| Crystal | Space group | Theory | Result |
|---|---|---|---|
| BaTeS2 | Imm2 | r2SCAN+rVV10 | electrons per atom (filled shells, Ba 5p) 6.0; band centre from the valence band top (filled shells, Ba 5p) -12.91 eV; electrons per atom (filled shells, Te 5s) 1.8; band centre from the valence band top (filled shells, Te 5s) -11.79 eV; electrons per atom (filled shells, Te 5p) 3.9; electrons per atom (filled shells, S 3p) 4.9 |
| RhPdLiF6 | #163 | DFT-r2SCAN | electron mass (in the ab plane) 14 m_e; electron mass (along c) 36 m_e |
| Cs2LiNpBr6 | Fm-3m | r2SCAN+U | formation energy -2.00 eV per atom |
| RuTlRb2Cl6 | #87 | r2SCAN+rVV10 | field gradient Vzz (Rb) -2.40 ×10²¹ V/m²; field gradient's asymmetry (Rb) 0.00; quadrupole coupling size (Rb) 7.73 MHz; highest NQR line (Rb) 3.87 MHz; field gradient Vzz (Tl) 1.88 ×10²¹ V/m²; field gradient's asymmetry (Tl) 0.00 |
| Cu4La3P4O2 | #139 | DFT-r2SCAN | width of hyperbolic range 0.61 eV; mean interband ε2 from 800 to 2500 nm 7.2 |
| C6H6ClCuNO3 | #2 | r2SCAN+rVV10 | hole mass (along a) 1.3 m_e |
| Ca4SbI5 | C2/m | r2SCAN+rVV10 | formation energy -1.72 eV per atom |
| Au2Y5Si2 | #64 | DFT-r2SCAN | colour CIELAB (L*) 74; colour CIELAB (a*) 2; colour CIELAB (b*) 3; colour CIELAB (C*) 3 |
| Al6Co5Fe | #65 | DFT-r2SCAN | mean Bader charge (Fe) -2.14 e; mean Bader charge (Co) -2.04 e; mean Bader charge (Al) 2.05 e |
| Cu4BaS4 | #87 | DFT-r2SCAN | volume 18.8 Å³ per atom |
| Y3Co2 | Cmmm | DFT-r2SCAN | states at the Fermi level per eV per atom of its element (Y 4d) 0.45; states at the Fermi level per eV per atom of its element (Co 3d) 0.27 |
| Y3RuRh2 | P4/mmm | DFT-r2SCAN | wavelength (dip in reflectance) 430 nm; reflectance (dip in reflectance) 36 % |
| CuAs2Se | #156 | r2SCAN+rVV10 | nearest neighbours (Cu–Se) 2.32 Å; nearest neighbours (Cu–As) 2.37 Å; nearest neighbours (As–As) 2.52 Å |
| TiAlCsO4 | #44 | DFT-r2SCAN | field gradient Vzz (Al) -1.58 ×10²¹ V/m²; field gradient's asymmetry (Al) 0.14; quadrupole coupling size (Al) 5.61 MHz; highest NQR line (Al) 1.68 MHz; field gradient Vzz (Ti) -1.36 ×10²¹ V/m²; field gradient's asymmetry (Ti) 0.88 |
| MgCaSrSbAs | #36 | r2SCAN+rVV10 | electron mass (along a) 0.17 m_e; electron mass (along c) 0.87 m_e; electron mass (along b) 0.89 m_e |
| Sn8RhCa2 | #123 | DFT-r2SCAN | reflectance (450 nm) 66 %; reflectance (550 nm) 73 %; reflectance (633 nm) 73 %; reflectance (650 nm) 73 % |
| ScNbMn4 | R3m | DFT-r2SCAN | log moment slope with log volume 1.63; hydrostatic bulk modulus 68.0 GPa |
| AgRhSrGe | #129 | DFT-r2SCAN | width of hyperbolic range 0.00 eV; mean interband ε2 from 800 to 2500 nm 20 |
| Ag2CaSr | #51 | DFT-r2SCAN | plasma frequency 4.11 eV; rms Fermi velocity 5.41 ×10⁵ m/s; resistivity times mean free path 18.1 ×10⁻¹⁶ Ω m²; lowest plasma frequency 3.64 eV; highest plasma frequency 4.89 eV; resistivity times mean free path along best axis 13.3 ×10⁻¹⁶ Ω m² |
| UIn2KCl8 | #10 | r2SCAN+rVV10 | formation energy -1.70 eV per atom |
| Hg2Rb3Br5Cl2 | #139 | r2SCAN+rVV10 | electron mass (in the ab plane) 0.26 m_e; electron mass (along c) 2.5 m_e |
| LiK7Si8 | #205 | DFT-r2SCAN | nearest neighbours (Si–Si) 2.39 Å; nearest neighbours (Li–Si) 2.70 Å; nearest neighbours (K–Si) 3.39 Å |
| TaCoBa4O8 | #65 | r2SCAN+U | bulk over shear modulus 2.05; longitudinal sound speed 4.93 km/s; transverse sound speed 2.68 km/s; mean sound speed 2.99 km/s; Debye temperature 354 K; minimum lattice thermal conductivity 0.91 W/(m K) |
| UCaLiN3 | #11 | DFT-r2SCAN | electron density of states mass 12 m_e; effective density of conduction states at 300 K 1.1e+21 per cm³; distance to the next conduction band 0.12 eV; hole mass 4.3 m_e; hole density of states mass 6.4 m_e; effective density of valence states at 300 K 4e+20 per cm³ |